Relaxed structures from a DFT study of interstitial N in a stack of amorphous HfO2 and amorphous SiO2 between TiN(001) electrodes with 1.7 more O per nm²

They can include metastable forms and reference structures, such as a clean host or a free molecule. Learned potentials proposed many of the starting structures, and made any amorphous part.

A periodic cell (Hf35N66O122Si24Ti65), relaxed in r2SCAN:
312
Lattice="10.79 0 0 0 10.79 0 -0.2897 2.055 31.5144" pbc="T T T"
N 6.375 0.29 0.048
N 5.552 4.398 0.046
Ti 1.035 5.658 0.036
Ti 2.654 8.102 0.043
N 8.838 9.429 0.043
N 2.242 10.231 0.037
N 3.935 1.932 0.051
N 8.054 2.742 0.11
N 9.695 5.284 0.066
N 3.168 6.002 0.062
N 7.192 6.873 0.072
N 4.676 8.54 0.065
Ti 4.306 10.622 0.084
Ti 5.962 2.318 0.181
Ti 3.512 4 0.171
Ti 5.144 6.481 0.169
N 8.472 0.687 2.112
Ti 10.55 1.108 2.121
N 1.814 1.511 2.096
Ti 3.86 1.887 2.147
N 5.979 2.33 2.142
Ti 8.107 2.75 2.133
N 10.132 3.176 2.084
Ti 1.387 3.543 2.135
N 3.488 3.994 2.141
N 7.641 4.82 2.117
Ti 9.685 5.249 2.113
N 0.985 5.655 2.105
Ti 3.039 6.081 2.14
N 5.149 6.489 2.137
Ti 7.258 6.918 2.143
N 9.289 7.332 2.091
Ti 0.539 7.755 2.105
N 2.638 8.158 2.109
N 6.806 8.982 2.099
Ti 8.879 9.405 2.112
N 0.152 9.825 2.064
Ti 2.204 10.254 2.099
N 4.31 10.635 2.126
Ti 6.414 0.259 2.16
Ti 5.607 4.411 2.183
Ti 4.734 8.581 2.158
N 10.538 1.101 4.242
Ti 5.975 2.329 4.227
N 1.398 3.582 4.234
Ti 3.466 3.994 4.235
N 9.703 5.247 4.228
Ti 0.987 5.669 4.239
Ti 5.139 6.494 4.234
N 0.574 7.743 4.2
N 4.731 8.567 4.248
Ti 6.818 8.985 4.23
N 8.879 9.399 4.223
Ti 0.158 9.823 4.247
Ti 4.305 10.644 4.242
Ti 8.464 0.683 4.295
Ti 1.825 1.507 4.302
N 3.887 1.922 4.267
N 8.053 2.752 4.256
Ti 10.121 3.165 4.264
N 5.563 4.413 4.253
Ti 7.646 4.825 4.278
N 3.065 6.078 4.251
N 7.224 6.903 4.251
Ti 9.292 7.324 4.272
Ti 2.643 8.156 4.252
N 2.231 10.233 4.256
N 6.393 11.049 4.253
N 3.466 4.005 6.335
Ti 5.556 4.417 6.324
Ti 9.697 5.251 6.318
N 5.148 6.491 6.335
Ti 0.579 7.745 6.321
Ti 4.75 8.565 6.334
Ti 8.89 9.39 6.332
Ti 6.395 11.033 6.347
N 8.462 0.676 6.378
Ti 10.538 1.083 6.359
N 1.811 1.514 6.387
Ti 3.89 1.933 6.422
N 5.967 2.331 6.352
Ti 8.034 2.76 6.4
N 10.107 3.167 6.394
Ti 1.371 3.591 6.35
N 7.629 4.826 6.371
N 0.987 5.67 6.359
Ti 3.083 6.082 6.388
Ti 7.21 6.897 6.39
N 9.298 7.317 6.379
N 2.661 8.156 6.35
N 6.818 8.979 6.396
N 0.163 9.814 6.379
Ti 2.233 10.225 6.41
N 4.313 10.637 6.374
Ti 8.439 0.64 8.441
Ti 1.756 1.559 8.441
Ti 5.944 2.343 8.432
Ti 3.452 4.02 8.379
N 5.532 4.416 8.374
N 9.706 5.233 8.411
Ti 0.93 5.689 8.433
Ti 5.171 6.503 8.402
N 0.583 7.746 8.435
Ti 2.672 8.159 8.417
N 4.777 8.577 8.408
N 8.902 9.384 8.41
Ti 4.378 10.576 8.392
N 10.537 1.097 8.546
N 3.864 1.918 8.541
Ti 10.115 3.222 8.451
N 1.359 3.619 8.459
Ti 7.62 4.778 8.451
N 3.077 6.08 8.534
N 7.235 6.896 8.545
Ti 9.347 7.31 8.463
Ti 0.135 9.748 8.462
N 6.381 11.041 8.472
N 8.027 2.739 8.611
Ti 6.845 9.036 8.551
N 2.274 10.224 8.704
O 2.905 8.069 10.443
O 5.845 2.474 10.475
O 7.589 4.764 10.501
O 5.199 6.451 10.531
O 9.242 7.109 10.534
O 0.205 9.893 10.478
O 8.527 11.468 10.491
O 1.677 1.9 10.598
O 3.137 4.018 10.571
O 1.022 5.805 10.567
O 7.153 8.9 10.599
Hf 3.865 2.091 10.687
O 10.096 3.037 10.683
Hf 3.268 6.109 10.691
Hf 7.19 6.783 10.73
Hf 7.784 2.76 10.922
Hf 2.163 9.79 11.045
Hf 10.6 0.995 11.099
O 3.97 10.834 11.216
Hf 1.038 3.933 11.388
Hf 10.488 7.059 12.031
Hf 7.913 10.138 12.032
O 1.387 8.173 12.398
O 6.824 1.134 12.475
O 1.317 11.085 12.504
O 10.502 5.038 12.626
O 2.636 5.505 12.63
O 9.44 1.098 12.728
O 3.901 2.151 12.739
O 9.38 8.814 12.738
O 7.976 3.476 12.844
O 7.162 6.665 12.841
O 6.114 9.507 12.931
O 5.098 4.483 13.139
Hf 4.929 11.184 13.197
O 1.42 3.126 13.419
Hf 6.847 4.841 13.809
O 4.17 7.711 13.836
Hf 2.321 7.166 13.852
Hf 3.396 3.904 13.951
Hf 8.05 1.758 14.093
O 10.468 6.976 14.186
Hf 6.131 7.915 14.18
Hf 1.826 1.06 14.305
O 3.348 10.38 14.271
O 8.218 10.407 14.403
Hf 10.62 4.762 14.622
Hf 9.811 8.99 14.753
O 5.949 11.64 14.939
O 1.773 5.493 15.042
O 0.197 10.733 15.007
O 3.509 2.094 15.088
O 9.669 2.954 15.052
O 6.765 3.243 15.173
O 6.06 6.167 15.221
O 1.726 8.391 15.385
O 8.544 5.204 15.481
O 7.996 8.128 15.473
O 4.203 4.267 15.806
O 5.518 9.095 15.779
Hf 3.529 9.224 16.096
O 8.187 1.467 16.231
O 1.261 2.031 16.219
Hf 5.104 2.3 16.264
Hf 7.126 10.33 16.265
O 3.473 7.053 16.506
Hf 10.243 1.131 16.559
O 10.312 7.922 16.695
Hf 8.206 3.518 16.765
O -0.073 5.349 16.755
Hf 1.392 6.829 16.815
Hf 4.998 5.74 16.86
Hf 8.626 6.731 16.907
O 9.169 10.123 16.951
O 3.12 10.889 16.955
O 6.217 3.917 17.515
O 6.08 11.612 17.529
O 9.867 2.795 17.73
O 6.716 6.79 17.697
Hf 2.231 1.597 17.981
O 4.086 2.566 18.105
O 0.497 11.083 18.12
O 1.465 8.472 18.192
O 6.976 9.362 18.159
O 8.655 4.983 18.266
Hf 10.299 9.237 18.406
O 4.126 9.001 18.523
Hf 0.054 4.317 18.598
O 1.6 5.797 18.62
O 4.46 6.237 18.756
O 9.129 7.475 18.983
O 1.482 3.127 19.07
Hf 5.731 7.956 19.06
O 7.524 2.141 19.193
Hf 5.806 3.093 19.315
Hf 7.021 11.01 19.341
Hf 2.516 9.191 19.72
O 8.993 10.346 19.924
O 2.714 11.335 19.866
Hf 2.935 5.744 20.107
Hf 8.399 5.945 20.123
O 5.313 12.025 20.142
O 0.444 9.323 20.389
O 10.143 4.796 20.548
O 7.024 4.337 20.56
O 4.567 4.499 20.624
O 6.296 6.693 20.624
O 6.286 9.398 20.613
O 3.058 7.595 20.7
Si 3.904 11.717 20.893
Si 10.001 10.048 21.19
Si 5.868 5.252 21.281
O 1.711 5.134 21.565
O 4.117 10.266 21.629
O 3.717 2.153 21.925
O 10.545 11.344 21.949
Si 0.281 4.549 21.956
O 8.398 6.248 22.042
Si 5.664 9.827 22.04
O 0.362 2.981 22.308
O 9.28 9.08 22.275
O 6.505 11.14 22.511
O 5.735 5.212 22.872
Si 0.423 1.553 23.021
O 5.621 8.744 23.222
O 10.358 5.205 23.253
O 1.956 11.901 23.34
Si 3.345 1.904 23.514
O 6.547 2.807 23.491
Si 8.913 5.902 23.521
O 0.63 8.48 23.61
Si 9.804 8.662 23.767
Si 6.207 12.055 23.841
O 3.174 9.205 24.025
Si 6.395 4.322 24.076
O 4.604 11.87 24.127
O 7.862 4.959 24.334
O 9.108 7.308 24.288
O 3.172 3.21 24.442
Si 4.6 8.571 24.468
O 10.482 12.218 24.455
Si 1.745 8.893 24.717
O 4.323 7.011 24.792
O 9.53 9.823 24.847
O 7.078 11.499 25.039
O 5.396 4.268 25.353
O 1.233 10.22 25.462
Si -0.231 10.925 25.46
Si 3.844 3.924 25.757
O 1.948 7.662 25.754
O 5.123 9.207 25.862
Si 3.283 6.796 26.045
O 2.966 5.24 26.073
Si 7.153 11.588 26.664
O 7.87 2.21 26.964
O 10.243 11.35 26.951
O 3.75 3.11 27.134
O 7.856 10.205 27.126
O 5.624 11.735 27.189
O 3.993 7.381 27.387
Si 4.906 8.734 27.428
O 8.209 4.816 27.584
O 8.67 7.499 27.611
O 1.69 12.435 27.658
O 10.178 3.019 27.818
Si 8.578 3.273 27.975
Si 0.107 12.37 28.036
O 6.31 8.464 28.136
Si 7.894 8.881 28.088
O 4.164 9.902 28.289
Si 2.83 2.549 28.361
Si 8.535 6.124 28.528
Si 4.999 11.282 28.614
O 3.932 12.405 29.206
O 2.103 3.542 29.386
O 9.791 5.632 29.448
O 8.082 2.928 29.47
O 8.631 9.308 29.455
O -0.133 11.849 29.52
O 7.334 6.498 29.556
O 6.233 11.063 29.588
N 0.948 9.323 30.434
Ti 1.639 3.603 31.243
Ti 8.116 2.776 31.29
Ti 9.886 5.253 31.276
Ti 8.857 9.337 31.259
Ti 7.297 6.816 31.367
Ti 6.496 11.085 31.449
Ti -0.182 12.002 31.352
N 10.273 3.2 31.495
N 1.143 5.641 31.509
N 0.2 9.833 31.497

A periodic cell (Hf35N66O122Si24Ti65), relaxed in r2SCAN:
312
Lattice="10.79 0 0 0 10.79 0 -0.2897 2.055 31.5144" pbc="T T T"
N 6.373 0.291 0.047
N 5.55 4.4 0.044
Ti 1.035 5.66 0.035
Ti 2.652 8.104 0.041
N 8.837 9.431 0.042
N 2.24 10.232 0.036
N 3.933 1.933 0.051
N 8.052 2.744 0.11
N 9.694 5.286 0.066
N 3.166 6.003 0.06
N 7.19 6.875 0.072
N 4.674 8.541 0.064
Ti 4.305 10.625 0.082
Ti 5.961 2.32 0.18
Ti 3.51 4 0.17
Ti 5.142 6.483 0.168
N 8.47 0.689 2.111
Ti 10.548 1.11 2.119
N 1.812 1.513 2.094
Ti 3.859 1.889 2.146
N 5.978 2.332 2.141
Ti 8.105 2.752 2.132
N 10.13 3.178 2.083
Ti 1.385 3.544 2.134
N 3.486 3.995 2.14
N 7.639 4.822 2.115
Ti 9.684 5.251 2.112
N 0.983 5.657 2.103
Ti 3.038 6.082 2.139
N 5.147 6.491 2.136
Ti 7.256 6.919 2.142
N 9.287 7.334 2.09
Ti 0.538 7.757 2.106
N 2.637 8.159 2.107
N 6.804 8.983 2.098
Ti 8.877 9.407 2.111
N 0.15 9.826 2.064
Ti 2.203 10.256 2.098
N 4.308 10.637 2.125
Ti 6.412 0.26 2.159
Ti 5.606 4.413 2.182
Ti 4.732 8.582 2.157
N 10.537 1.102 4.242
Ti 5.973 2.33 4.226
N 1.396 3.584 4.233
Ti 3.464 3.995 4.234
N 9.701 5.249 4.227
Ti 0.986 5.671 4.237
N 3.063 6.079 4.25
Ti 5.137 6.496 4.233
N 7.222 6.904 4.25
N 0.573 7.745 4.199
N 4.729 8.569 4.247
Ti 6.816 8.987 4.23
N 8.877 9.401 4.222
Ti 0.156 9.825 4.246
Ti 4.303 10.646 4.241
Ti 8.462 0.685 4.294
Ti 1.823 1.509 4.301
N 3.885 1.924 4.266
N 8.051 2.754 4.255
Ti 10.119 3.166 4.263
N 5.561 4.415 4.252
Ti 7.644 4.827 4.277
Ti 9.29 7.325 4.27
Ti 2.641 8.158 4.251
N 2.229 10.235 4.255
N 6.391 11.051 4.253
Ti 1.369 3.593 6.349
N 3.464 4.007 6.333
Ti 5.554 4.419 6.322
Ti 9.695 5.252 6.317
N 5.146 6.493 6.334
Ti 0.577 7.746 6.32
N 2.659 8.158 6.348
Ti 4.748 8.567 6.333
Ti 8.888 9.392 6.332
Ti 6.393 11.036 6.347
N 8.46 0.678 6.378
Ti 10.536 1.085 6.359
N 1.809 1.516 6.386
Ti 3.888 1.935 6.421
N 5.965 2.333 6.351
Ti 8.031 2.761 6.399
N 10.105 3.168 6.393
N 7.627 4.828 6.37
N 0.985 5.671 6.357
Ti 3.081 6.083 6.386
Ti 7.208 6.899 6.388
N 9.296 7.319 6.378
N 6.816 8.981 6.395
N 0.161 9.816 6.378
Ti 2.231 10.227 6.409
N 4.311 10.639 6.373
Ti 8.436 0.642 8.44
Ti 1.754 1.562 8.439
Ti 5.941 2.345 8.431
Ti 10.113 3.224 8.45
Ti 3.45 4.022 8.378
N 5.529 4.418 8.373
Ti 7.619 4.78 8.45
N 9.704 5.235 8.409
Ti 0.927 5.69 8.431
Ti 5.17 6.505 8.4
N 0.582 7.748 8.434
Ti 2.67 8.162 8.415
N 4.776 8.579 8.406
N 8.9 9.386 8.409
Ti 4.376 10.579 8.391
N 10.535 1.099 8.544
N 3.861 1.92 8.541
N 1.357 3.621 8.457
N 3.075 6.082 8.531
N 7.233 6.897 8.543
Ti 9.345 7.312 8.462
Ti 6.843 9.037 8.547
Ti 0.133 9.75 8.461
N 6.379 11.043 8.472
N 8.025 2.741 8.61
N 2.272 10.227 8.702
O 2.907 8.072 10.44
O 5.841 2.477 10.476
O 7.587 4.765 10.5
O 5.197 6.452 10.53
O 9.241 7.11 10.532
O 0.203 9.896 10.477
O 8.525 11.47 10.489
O 1.674 1.906 10.598
O 3.136 4.021 10.568
O 1.02 5.808 10.564
O 7.152 8.901 10.599
Hf 3.862 2.095 10.688
O 10.094 3.04 10.682
Hf 3.267 6.112 10.687
Hf 7.188 6.786 10.729
Hf 7.782 2.762 10.92
Hf 2.163 9.793 11.042
Hf 10.598 0.998 11.096
O 3.969 10.836 11.213
Hf 1.035 3.938 11.387
Hf 10.489 7.062 12.027
Hf 7.912 10.138 12.031
O 1.387 8.179 12.39
O 6.822 1.134 12.474
O 1.317 11.09 12.502
O 10.496 5.04 12.621
O 2.635 5.508 12.625
O 9.439 1.095 12.726
O 3.881 2.149 12.742
O 9.377 8.809 12.738
O 7.975 3.473 12.843
O 7.158 6.664 12.839
O 6.112 9.507 12.932
O 5.095 4.479 13.147
Hf 4.929 11.187 13.194
O 1.407 3.14 13.431
Hf 6.848 4.84 13.809
Hf 2.314 7.169 13.847
O 4.165 7.714 13.846
Hf 3.391 3.912 13.962
Hf 8.051 1.755 14.092
O 10.493 6.978 14.181
Hf 6.13 7.914 14.18
Hf 1.83 1.06 14.303
O 3.349 10.38 14.269
O 8.219 10.405 14.401
Hf 10.638 4.746 14.615
Hf 9.815 8.987 14.752
O 5.95 11.639 14.939
O 9.674 2.949 15.049
O 1.792 5.487 15.037
O 0.202 10.73 15.002
O 3.51 2.097 15.091
O 6.77 3.242 15.172
O 6.063 6.165 15.222
O 1.732 8.387 15.388
O 8.553 5.203 15.476
O 8.001 8.122 15.468
O 4.208 4.265 15.815
O 5.524 9.093 15.78
Hf 3.533 9.22 16.09
O 8.19 1.464 16.23
O 1.265 2.025 16.219
Hf 5.108 2.3 16.265
Hf 7.13 10.329 16.265
O 3.479 7.053 16.516
Hf 10.247 1.125 16.557
O -0.056 5.333 16.747
O 10.317 7.912 16.694
Hf 8.214 3.518 16.759
Hf 1.4 6.823 16.816
Hf 5.004 5.74 16.864
Hf 8.627 6.728 16.902
O 9.175 10.115 16.944
O 3.128 10.883 16.955
O 6.225 3.912 17.517
O 6.087 11.612 17.531
O 9.868 2.789 17.729
O 6.721 6.788 17.698
Hf 2.236 1.589 17.981
O 4.091 2.562 18.107
O 0.5 11.076 18.118
O 1.468 8.466 18.195
O 6.981 9.36 18.158
O 8.664 4.982 18.26
Hf 10.303 9.23 18.405
O 4.131 8.999 18.536
Hf 0.06 4.31 18.594
O 1.605 5.792 18.622
O 4.467 6.233 18.762
O 9.132 7.473 18.982
O 1.486 3.119 19.07
Hf 5.737 7.953 19.064
O 7.528 2.134 19.206
Hf 5.812 3.087 19.317
Hf 7.024 11.005 19.344
Hf 2.518 9.183 19.726
O 8.996 10.342 19.924
O 2.715 11.329 19.869
Hf 2.94 5.736 20.11
Hf 8.406 5.941 20.122
O 5.314 12.02 20.144
O 0.445 9.315 20.39
O 10.149 4.793 20.546
O 7.031 4.335 20.559
O 4.574 4.493 20.627
O 6.302 6.69 20.626
O 6.292 9.394 20.618
O 3.056 7.587 20.706
Si 3.906 11.711 20.894
Si 10.002 10.042 21.19
Si 5.875 5.248 21.282
O 1.718 5.121 21.567
O 4.12 10.261 21.632
O 3.718 2.149 21.925
Si 0.285 4.543 21.956
O 8.405 6.243 22.042
Si 5.667 9.824 22.043
O 10.551 11.335 21.952
O 0.356 2.974 22.305
O 9.279 9.076 22.276
O 6.508 11.138 22.513
O 5.742 5.211 22.873
Si 0.423 1.549 23.023
O 5.624 8.742 23.226
O 10.364 5.202 23.253
O 1.958 11.901 23.344
Si 3.347 1.903 23.514
O 6.548 2.805 23.492
Si 8.919 5.897 23.521
O 0.631 8.478 23.609
Si 9.805 8.658 23.768
Si 6.208 12.053 23.842
O 3.174 9.203 24.026
Si 6.399 4.32 24.077
O 4.606 11.867 24.128
O 7.868 4.954 24.335
O 9.112 7.303 24.289
O 3.177 3.21 24.441
Si 4.601 8.57 24.471
O 10.481 12.214 24.455
Si 1.745 8.89 24.717
O 4.325 7.011 24.795
O 9.53 9.819 24.848
O 7.078 11.498 25.041
O 5.399 4.267 25.354
O 1.233 10.217 25.463
Si -0.231 10.921 25.461
Si 3.848 3.923 25.757
O 1.947 7.659 25.753
O 5.12 9.208 25.865
Si 3.284 6.794 26.047
O 2.969 5.239 26.074
Si 7.153 11.588 26.666
O 7.869 2.211 26.965
O 10.243 11.348 26.952
O 3.75 3.109 27.134
O 7.855 10.205 27.128
O 5.623 11.735 27.19
O 3.991 7.382 27.39
Si 4.904 8.734 27.431
O 8.21 4.817 27.584
O 8.669 7.5 27.611
O 1.689 12.435 27.659
O 10.177 3.019 27.816
Si 8.578 3.274 27.974
Si 0.106 12.37 28.036
O 6.309 8.463 28.137
Si 7.893 8.881 28.089
O 4.163 9.902 28.291
Si 2.829 2.55 28.361
Si 8.535 6.125 28.528
Si 4.998 11.283 28.614
O 3.93 12.405 29.207
O 2.102 3.543 29.385
O 9.791 5.635 29.448
O 8.081 2.93 29.47
O 8.629 9.307 29.456
O -0.136 11.85 29.52
O 7.333 6.498 29.555
O 6.232 11.064 29.588
N 0.945 9.326 30.433
Ti 1.637 3.604 31.242
Ti 8.115 2.778 31.289
Ti 9.884 5.256 31.277
Ti 8.856 9.337 31.26
Ti 7.294 6.817 31.366
Ti 6.495 11.087 31.449
Ti -0.184 12.002 31.352
N 10.272 3.201 31.495
N 1.142 5.643 31.508
N 0.199 9.835 31.497

A periodic cell (Hf35N66O122Si24Ti65), relaxed in r2SCAN:
312
Lattice="10.79 0 0 0 10.79 0 -0.2897 2.055 31.5144" pbc="T T T"
N 10.557 1.133 -0.001
N 3.934 1.907 0.036
N 5.554 4.391 0.031
Ti 0.966 5.714 0.031
Ti 2.616 8.139 0.032
N 8.843 9.42 0.044
N 2.235 10.2 0.041
N 6.383 0.28 0.055
N 8.057 2.731 0.111
N 9.706 5.277 0.075
N 7.194 6.882 0.068
N 0.448 7.783 0.095
N 4.674 8.529 0.059
Ti 4.301 10.638 0.083
Ti 5.975 2.316 0.178
Ti 3.52 3.91 0.157
Ti 5.207 6.468 0.163
N 8.466 0.682 2.111
Ti 10.541 1.102 2.094
N 1.806 1.504 2.086
Ti 3.852 1.897 2.134
N 5.975 2.326 2.138
Ti 8.109 2.739 2.133
N 10.125 3.173 2.088
Ti 1.366 3.547 2.124
N 3.471 3.992 2.125
N 7.633 4.818 2.114
Ti 9.664 5.247 2.132
N 0.969 5.662 2.095
Ti 3.033 6.082 2.109
N 5.134 6.484 2.127
Ti 7.224 6.917 2.135
N 9.268 7.328 2.116
Ti 0.518 7.764 2.127
N 2.62 8.157 2.102
Ti 4.715 8.565 2.144
N 6.796 8.978 2.101
Ti 8.867 9.408 2.129
N 0.138 9.826 2.092
Ti 2.19 10.253 2.115
N 4.302 10.633 2.121
Ti 6.412 0.246 2.16
Ti 5.596 4.418 2.169
N 10.531 1.099 4.24
Ti 5.961 2.325 4.228
N 1.39 3.581 4.228
Ti 3.456 3.99 4.214
N 5.55 4.411 4.247
N 9.696 5.245 4.232
Ti 0.981 5.671 4.235
N 3.049 6.079 4.23
Ti 5.126 6.49 4.207
N 0.561 7.744 4.229
N 4.721 8.565 4.244
Ti 6.804 8.984 4.236
N 8.867 9.397 4.23
Ti 4.298 10.645 4.237
Ti 8.454 0.683 4.298
Ti 1.817 1.507 4.295
N 3.879 1.919 4.263
N 8.043 2.75 4.255
Ti 10.114 3.166 4.273
Ti 7.634 4.824 4.276
N 7.214 6.9 4.256
Ti 9.278 7.317 4.274
Ti 2.633 8.151 4.254
Ti 0.15 9.821 4.265
N 2.221 10.23 4.255
N 6.385 11.048 4.251
N 5.957 2.332 6.349
Ti 1.367 3.591 6.342
N 3.457 4.006 6.327
Ti 5.544 4.419 6.319
Ti 9.687 5.245 6.321
N 5.136 6.488 6.33
Ti 0.568 7.746 6.326
Ti 4.739 8.559 6.331
Ti 8.881 9.388 6.334
Ti 6.386 11.031 6.346
N 8.452 0.677 6.383
Ti 10.526 1.087 6.37
N 1.801 1.513 6.384
Ti 3.879 1.938 6.424
Ti 8.021 2.76 6.395
N 10.097 3.166 6.395
N 7.617 4.824 6.371
N 0.975 5.67 6.358
Ti 3.075 6.079 6.39
Ti 7.194 6.895 6.4
N 9.285 7.315 6.383
N 2.649 8.156 6.351
N 6.807 8.976 6.396
N 0.155 9.814 6.386
Ti 2.224 10.224 6.401
N 4.304 10.637 6.372
Ti 8.426 0.639 8.445
Ti 1.751 1.563 8.44
Ti 5.93 2.344 8.43
Ti 10.107 3.22 8.449
Ti 3.443 4.019 8.379
N 5.521 4.418 8.371
N 9.695 5.233 8.414
Ti 0.919 5.69 8.435
Ti 5.164 6.497 8.407
N 0.575 7.744 8.44
Ti 2.66 8.158 8.416
N 4.765 8.575 8.402
N 8.891 9.384 8.414
Ti 4.369 10.578 8.39
N 3.854 1.917 8.541
N 1.35 3.618 8.452
Ti 7.609 4.779 8.453
N 3.066 6.081 8.529
N 7.225 6.894 8.548
Ti 9.335 7.306 8.468
Ti 6.836 9.033 8.546
Ti 0.121 9.749 8.464
N 6.37 11.039 8.474
N 10.529 1.098 8.55
N 8.018 2.738 8.608
N 2.265 10.224 8.702
O 2.9 8.07 10.439
O 5.835 2.475 10.476
O 7.579 4.761 10.501
O 5.19 6.45 10.535
O 9.235 7.107 10.539
O 0.198 9.894 10.48
O 8.518 11.47 10.491
O 1.669 1.906 10.598
O 3.129 4.019 10.566
O 1.012 5.804 10.566
O 7.145 8.899 10.604
Hf 3.856 2.093 10.689
O 10.088 3.04 10.684
Hf 3.259 6.109 10.686
Hf 7.181 6.785 10.73
Hf 7.775 2.76 10.925
Hf 2.157 9.79 11.045
Hf 10.593 0.997 11.096
O 3.964 10.835 11.216
Hf 1.03 3.936 11.393
Hf 10.484 7.06 12.033
Hf 7.908 10.136 12.034
O 1.384 8.177 12.392
O 6.819 1.135 12.476
O 1.314 11.09 12.503
O 10.491 5.038 12.627
O 2.63 5.505 12.624
O 9.435 1.094 12.726
O 3.873 2.148 12.742
O 9.374 8.807 12.742
O 7.973 3.472 12.846
O 7.155 6.661 12.842
O 6.109 9.508 12.937
O 5.094 4.475 13.155
Hf 4.925 11.188 13.198
O 1.402 3.141 13.438
Hf 6.848 4.838 13.815
Hf 2.313 7.168 13.848
O 4.166 7.705 13.838
Hf 3.388 3.912 13.967
Hf 8.049 1.753 14.095
O 10.494 6.977 14.186
Hf 6.126 7.912 14.179
Hf 1.831 1.058 14.304
O 3.349 10.378 14.274
O 8.219 10.405 14.402
Hf 10.639 4.739 14.619
Hf 9.816 8.986 14.755
O 5.951 11.638 14.94
O 1.794 5.485 15.038
O 0.204 10.729 15.004
O 3.513 2.096 15.091
O 9.673 2.943 15.053
O 6.77 3.24 15.179
O 6.066 6.166 15.227
O 1.735 8.386 15.389
O 8.553 5.197 15.483
O 8.002 8.122 15.471
O 4.206 4.265 15.82
O 5.522 9.091 15.781
Hf 3.533 9.219 16.104
O 8.191 1.461 16.235
O 1.267 2.027 16.22
Hf 5.108 2.298 16.268
Hf 7.13 10.325 16.264
O 3.48 7.051 16.516
Hf 10.249 1.126 16.557
O -0.052 5.33 16.747
O 10.319 7.909 16.696
Hf 8.211 3.512 16.77
Hf 1.402 6.821 16.815
Hf 5.006 5.74 16.867
Hf 8.629 6.725 16.903
O 9.181 10.113 16.941
O 3.129 10.888 16.96
O 6.223 3.918 17.52
O 6.085 11.607 17.529
O 9.873 2.788 17.732
O 6.725 6.789 17.702
Hf 2.236 1.593 17.984
O 4.093 2.564 18.111
O 0.504 11.078 18.119
O 1.475 8.471 18.187
O 6.989 9.362 18.159
O 8.667 4.981 18.265
Hf 10.307 9.229 18.403
O 4.137 9.001 18.523
Hf 0.063 4.311 18.596
O 1.607 5.796 18.624
O 4.471 6.239 18.764
O 9.137 7.474 18.985
O 1.489 3.123 19.074
Hf 5.743 7.957 19.064
O 7.53 2.145 19.187
Hf 5.81 3.095 19.32
Hf 7.032 11.012 19.338
Hf 2.524 9.193 19.716
O 9.004 10.345 19.923
O 2.725 11.335 19.873
Hf 2.944 5.749 20.111
Hf 8.411 5.944 20.126
O 5.324 12.026 20.145
O 0.454 9.317 20.384
O 10.155 4.794 20.548
O 7.033 4.338 20.561
O 4.575 4.502 20.628
O 6.307 6.695 20.629
O 6.301 9.403 20.613
O 3.064 7.601 20.701
Si 3.917 11.717 20.899
Si 10.014 10.046 21.186
Si 5.878 5.254 21.285
O 1.723 5.138 21.568
O 4.134 10.269 21.636
O 3.735 2.155 21.931
O 10.566 11.341 21.941
Si 0.294 4.545 21.955
O 8.414 6.248 22.045
Si 5.682 9.831 22.042
O 0.388 2.976 22.296
O 9.302 9.077 22.275
O 6.524 11.142 22.516
O 5.747 5.21 22.876
Si 0.443 1.55 23.013
O 5.642 8.741 23.217
O 10.367 5.189 23.255
O 1.975 11.895 23.338
Si 3.362 1.901 23.52
O 6.566 2.808 23.499
Si 8.929 5.899 23.523
O 0.658 8.487 23.613
Si 9.83 8.66 23.767
Si 6.228 12.055 23.847
O 3.203 9.219 24.041
Si 6.408 4.323 24.082
O 4.624 11.87 24.133
O 7.873 4.966 24.341
O 9.139 7.304 24.288
O 10.497 12.219 24.443
O 3.183 3.202 24.454
Si 4.628 8.572 24.47
Si 1.77 8.903 24.723
O 4.337 7.013 24.785
O 9.548 9.822 24.845
O 7.1 11.498 25.044
O 5.406 4.268 25.357
O 1.249 10.23 25.464
Si -0.216 10.93 25.452
Si 3.854 3.929 25.763
O 1.971 7.675 25.763
O 5.175 9.196 25.859
Si 3.304 6.802 26.046
O 2.976 5.248 26.064
Si 7.175 11.599 26.67
O 10.252 11.362 26.939
O 7.896 2.222 26.958
O 7.873 10.219 27.15
O 3.757 3.133 27.151
O 5.646 11.767 27.189
O 4.033 7.378 27.38
Si 4.938 8.735 27.427
O 8.228 4.821 27.589
O 8.685 7.511 27.618
O 1.705 12.438 27.639
O 10.196 3.02 27.839
Si 8.596 3.278 27.98
Si 0.125 12.368 28.03
Si 7.918 8.895 28.114
O 6.332 8.477 28.162
O 4.186 9.918 28.253
Si 2.832 2.552 28.365
Si 8.549 6.133 28.528
Si 5.009 11.293 28.602
O 3.934 12.405 29.205
O 2.081 3.517 29.399
O 9.808 5.643 29.446
O 8.093 2.923 29.472
O 8.673 9.307 29.475
O -0.092 11.806 29.504
O 7.352 6.5 29.562
O 6.237 11.07 29.585
N 2.088 8.573 30.398
Ti 8.142 2.77 31.291
Ti 1.593 3.571 31.258
Ti 9.897 5.262 31.267
Ti 8.928 9.37 31.29
Ti -0.17 11.849 31.345
Ti 7.311 6.823 31.372
N 2.855 8.065 31.446
Ti 6.491 11.075 31.442
N 1.142 5.633 31.504
